{"compound": "Rb2NiTe2", "space_group": "Immm", "system": "+1% uniaxial strain along [010]", "method": "PBE", "remark": "without LO-TO splitting", "maximum zone-center phonon frequency (no LO-TO splitting) [1/cm]": 228}
{"compound": "Li4NH", "space_group": "I41/a", "system": "+2% biaxial strain in the (100) plane", "method": "PBEsol", "lowest Γ-point phonon frequency excluding acoustic modes (imaginary reported as negative) [1/cm]": 171.6, "average ε∞": 5.377, "long-wavelength refractive index n∞ averaged over polarisation directions": 2.319}
{"compound": "ordered WS1.5Se0.5", "space_group": "Pmc21", "method": "PBE+rVV10L", "remark": "doubtful: it includes the strain energy of another functional's geometry", "ΔEf [eV/atom]": -0.80}
{"compound": "Ge2Si", "space_group": "I4/mmm", "method": "PBEsol", "remark": "doubtful: it includes the strain energy of another functional's geometry", "energy relative to the Pmn21 phase [meV per atom]": 327.7}
{"compound": "Be12Mn", "space_group": "I4/mmm", "method": "PBEsol", "magnetic moment per atom [Bohr magnetons per atom]": 0.10}
{"compound": "Sr2TiSnO6", "space_group": "P4/mmm", "method": "r2SCAN", "mean atomic volume [Å3/atom]": 12.7}
{"compound": "2H delafossite copper indium oxide", "system": "+1.6% biaxial strain in the (11-20) plane", "method": "PBEsol", "unit cell dimension a [angstrom]": 3.337, "lattice parameter c [angstrom]": 11.72, "density [g/cm3]": 6.281, "average distance from each atom to its closest neighbor [angstrom]": 1.931, "minimum first-shell distance around In [angstrom]": 2.190, "longest In bond length in the first coordination shell [angstrom]": 2.217}
{"compound": "Hf2Si4C3Ge3", "space_group": "P3m1", "method": "rSCAN", "remark": "doubtful: it includes the strain energy of another functional's geometry", "ΔEf [eV/atom]": 0.13}